Simulation summary

We ran HSE06 on HSE06+D3(BJ) geometries on a W atom (bonded to 1 H at 1.86 Å and 5 Se at 2.47 to 2.57 Å; bonded to the added H; 3.2 Å into the monolayer WSe2 from the other interface) at a Se vacancy with added 2 H (charge 0; 2.0 Å into the monolayer WSe2 from the interface) in a stack of 1L WSe2 covered by amorphous HfO2 (remark: one small model of the interface) and found that its W IAO charge (ground state) is 0.38 e.